Simulation summary

crystal  symmetry  system  theory  result
RbKSiF2Cl4  Cm, no. 8  -  vdW-DF3-opt1  heat of formation -2.25 eV per atom
Ga2Ir2Gd  I4/mmm, no. 139  -2% uniaxial strain along [001]  PET-OMat-S (machine-learned potential)  lowest ω_opt(Γ) (< 0 if imaginary) 73.11 1/cm